Simulation summary

| crystal | space group | theory | me* [m_0] |
|---|---|---|---|
| Al3PAs2 | P3m1 | WC | 0.31 |